| crystal | symmetry | method | result |
|---|---|---|---|
| MgTiNi2 | P4/mmm | DFT (r2SCAN) | ratio of absorption cross-section to particle volume for a small sphere suspended in water at wavelengths of 400 to 700 nm 13 μm²/μm³; ratio of absorption cross-section to particle volume for a small sphere suspended in water at wavelengths of 700 to 1350 nm 8.4 μm²/μm³ |
| H7IrRb2 | C2/c, no. 15 | DFT (r2SCAN) | EFG V_zz (Rb) 3.16 ×10²¹ V/m²; (V_xx − V_yy)/V_zz at the Rb site 0.28; size of the Rb NMR quadrupolar coupling C_Q 10.2 MHz; highest zero-field quadrupole resonance frequency of the Rb nuclei 5.16 MHz |